First-principles data

## interstitial H in non-crystalline Ga₂O₃, 180-atom sample no. 3
HISS + transition-state theory with r²SCAN prefactors results
remark: a learned potential made the glass; the activation energy is too high, to judge by measurements
activation energy for defect diffusion (charge +1, 100–400 °C): 1.08 eV
log10 of the pre-exponential factor of the diffusion coefficient in cm²/s, q = +1, from 100 to 400 °C: -2.0

## interstitial H in amorphous In2O3 (in cells of 150 atoms), 150-atom sample no. 4
DD-PBE0 + transition-state theory with r²SCAN prefactors results
remark: a learned potential made the glass; the activation energy is too high, to judge by measurements on In-Ga-Zn oxides
activation energy for defect diffusion (charge +1, 100–400 °C): 1.21 eV
log10 of the pre-exponential factor of the diffusion coefficient in cm²/s, q = +1, from 100 to 400 °C: -1.4

## an O vacancy in amorphous In-Ga-Zn oxide (In:Ga:Zn = 2:1:1), 171-atom sample no. 2
HSE06 + transition-state theory with r²SCAN prefactors results
remark: a learned potential made the glass; not checked against measurements; corrected for the glass's own relaxation
activation energy for defect diffusion (charge +2, 100–400 °C): 1.21 eV
log10 of the pre-exponential factor of the diffusion coefficient in cm²/s, q = +2, from 100 to 400 °C: -0.9

## interstitial H in amorphous In-Si oxide (In:Si = 5:1), 155-atom sample no. 1
HSE06 (relaxed in HSE06) + transition-state theory with r²SCAN prefactors results
remark: a learned potential made the glass; the activation energy is too high, to judge by measurements on In-Ga-Zn oxides
activation energy for defect diffusion (charge +1, 100–400 °C): 1.12 eV
log10 of the pre-exponential factor of the diffusion coefficient in cm²/s, q = +1, from 100 to 400 °C: -2.1